Formula & Space group & System & Theory & Remark & Result \\
\hline
beta-Ga2O3 & C2/m & N on O's site, charge +1, on the O site with 3 Ga at 1.84 to 1.94 Å, atom: Ga with 3 O at 1.83 to 1.87 Å and 1 N at 1.96 Å, 2.0 Å from the defect & r²SCAN & - & ground-state q_Bader(Ga) 1.84 e; Δq_Bader(Ga) relative to the pristine bulk -0.07 e \\
isolated neutral Te–Hf diatomic system & - & lowest potential curve found, separated-atom asymptote set to zero & scalar-relativistic Hartree-Fock & not checked against measurements & potential energy of interaction with the atoms 0.4 Å apart 8206.9 eV; potential energy of interaction with the atoms 0.45 Å apart 5647.4 eV; potential energy of interaction with the atoms 0.5 Å apart 4011.9 eV; potential energy of interaction with the atoms 0.6 Å apart 2182.2 eV; potential energy of interaction with the atoms 0.7 Å apart 1250.7 eV; potential energy of interaction with the atoms 0.8 Å apart 740.1 eV \\
an SnS-type monolayer of SnS & - & at +4% biaxial strain, in a form with no polar shift, on the polar form's lattice & LDA & not checked against measurements & total-energy difference E − E(polar) 32.92 meV per 4-atom cell \\
4H-SiC & P63mc & interstitial Ru & HSE06 & a lower state may be missing; this method missed its lab check on levels & zero-phonon energy for hole capture at a centre of charge +1 2.10 eV; dFC (hole capture, initial charge state +1) 0.36 eV; average phonon energy ⟨ħω⟩ for hole trapping at a defect of charge +1 94 meV; lower bound to the Huang-Rhys S factor for hole capture at a centre in charge state +1 3.8; classical energy barrier for hole capture by multiphonon emission at charge +1 2.11 eV; photoluminescence peak energy for radiative recombination of a valence-band hole with the defect in charge state +1 1.74 eV \\
InGaZnO₄ in the amorphous phase & - & Ga atom (neighbours O at 1.83, 1.84 and 1.86 Å; H at 1.60 Å; nearest metal Zn at 2.87 Å; 1.6 Å from the defect) at an O vacancy holding one H (charge +1; as H on metal; the missing O was bonded to 1 In, 1 Ga and 1 Zn; nearest metals Ga at 1.7 Å, Zn at 2.1 Å, In at 2.3 Å, Zn at 2.8 Å and Zn at 3.0 Å) & LAK ΔSCF on r2SCAN geometries & not checked against measurements; a learned potential made the glass; without the cell's charged background, about 0.2 eV higher per unit of positive charge & Ga 2p core-level shift (CLS) from the mean Ga binding energy in the pristine film 0.09 eV \\
clean Si(100)-p(2×2) surface with asymmetric dimers & - & surface Si atom (bonded to 3 Si, and to N of the adsorbate; 0.4 Å below the adsorbate-free surface's top heavy atom; one of 2 alike) beside intact adsorbed N2O, surface concentration Γ = 0.85 nm⁻² & r2SCAN ΔSCF on r2SCAN+rVV10 geometries & at best metastable, as a reacted form is lower & EB(Si 2p3/2) (adsorbate-free surface E_vac = 0, calibrated to one experimental line) 104.51 eV; binding energy offset of the silicon 2p3/2 photoemission peak from the substrate's own peak 0.27 eV; initial-state contribution to the substrate-referenced silicon 2p3/2 binding-energy shift 0.10 eV; final-state component of the Si 2p3/2 CLS (referenced to the substrate line) 0.17 eV \\
isolated neutral Hf–Ta diatomic system & - & lowest state found, V(r)/(Z_1Z_2e²/4πε_0r) & scalar-relativistic r2SCAN & not checked against measurements; lacks spin-orbit coupling, which matters here & Coulomb screening factor for atoms 1.8 Å apart 2.67e-05; Coulomb screening factor for atoms 2 Å apart -4.94e-05; Coulomb screening factor for atoms 2.2 Å apart -8.83e-05 \\
amorphous SiO2 with 4.1 OH per nm² & - & N atom (in C7H11HfN; bonded to 2 C and Hf; accepting an H bond from O) of the adsorbed product of the step O-H* + O-Hf(C5H5)(NMe2)2* → (O)2Hf(C5H5)(NMe2)* + HNMe2 (earlier: HfCp(NMe2)3 binds at O-H and loses NMe2 as HNMe2), coverage 0.69 per nm² & HSE06 ΔSCF on r2SCAN+rVV10 geometries & not checked against measurements; one small patch, and a learned potential made the glass; the surface is metastable, as it has a lower form; the product may have lower forms & N 1s CLS (reference: N bonded to 2 C and 1 Hf in CpHf(NMe2)3 gas) 0.96 eV \\
gas-phase reaction AlMe2Et → AlHMe2 + C2H4 & - & - & transition-state theory on r2SCAN-D4//PBE0-D3(BJ) & not checked against measurements; the saddle lies below the separated products & common logarithm of the unimolecular rate coefficient in the high-pressure limit (s⁻¹), 200 °C -1.0; common logarithm of the unimolecular rate coefficient in the high-pressure limit (s⁻¹), 300 °C 1.3; common logarithm of the unimolecular rate coefficient in the high-pressure limit (s⁻¹), 400 °C 2.9 \\
the reaction CH3NH2* → CH3* + NH2* on Cu(111) & - & - & RPBE//rev-vdW-DF2 & - & activation barrier relative to the adsorbed reactant 2.38 eV; transition-state energy referenced to the vapor-phase reactant 2.18 eV \\
gaseous Co(SiH3)(CO)2 & - & name: dicarbonyl(silyl)cobalt & CCSD(T)//ωB97X-D3(BJ) & not checked against measurements; a ground state's spin is unsure; spin-contaminated & AIE (cation rearranges) 6.92 eV; electron affinity (adiabatic) 2.08 eV \\
NbC & Fm-3m & Mo migration by the interstitial mechanism & RPBE on r2SCAN geometries & not checked against measurements; the ideal crystal is unstable in this method & 3D migration barrier 0.30 eV; formation energy of the highest transition state for Mo migration, referenced to bulk Mo 9.38 eV \\
Ni₂Al₃ & No. 164 & vacant Ni site & r2SCAN + dilute-defect thermodynamics with r2SCAN vibrations & this method missed its lab check on diffusion in compounds & log₁₀ of the thermal-equilibrium defect concentration per lattice site at 400 °C at exact stoichiometry -6.4; base-10 logarithm of the equilibrium number of defects per lattice site at 400 °C in off-stoichiometric material with 0.2 at.% excess aluminum -5.2; base-10 logarithm of the equilibrium number of defects per lattice site at 400 °C in off-stoichiometric material with 0.2 at.% excess nickel -8.1 \\
layered hexagonal (held flat) AlN with Mg on 16.7% of the cation sites and Hf on 16.7% of the cation sites & - & stress-free, one quasi-random Al32Mg8Hf8N48 cell & r2SCAN+rVV10 & - & V/N_cation 21.56 Å³; c/a ratio 1.254 \\
pristine tungsten (110) substrate & - & C atom (in CH3; bonded to 3 H, and to 3 W of the surface; one of 2 alike) of reacted HfCp2Me2 (split into C10H10Hf (on W) and 2 × CH3 (on W)), surface concentration Γ = 0.88 nm⁻² & RPBE ΔSCF on r2SCAN+rVV10 geometries & not checked against measurements; other products may be lower & core-level C 1s binding-energy shift (relative to C bonded to 3 H and Hf in gaseous HfCp2Me2, after adding the adsorbate-free surface's work function) 0.68 eV \\
a-Al₂O₃ with an OH site density of 7.2 sites/nm² & - & reaction O-H* + Mo(PhEt)2 → O-Mo(PhEt)(PhEt·H)* (Mo(PhEt)2 = bis(ethylbenzene)molybdenum) at a full inhibitor layer of (dimethylamino)trimethylsilane (bound by SiMe3(NMe2) + H* → SiC3H9* + C2H7N; 2.7 per nm²), lateral cell area 1.11 nm², under 10 Pa of gas & transition-state theory on rev-vdW-DF2//r2SCAN+rVV10 & not checked against measurements; a spectator ligand has slipped on or left its metal; one patch of a glass that a learned potential made; the slab has a lower form; with estimated vibrations & base-10 logarithm of the reverse rate coefficient in s⁻¹ at 250 °C 5.6 \\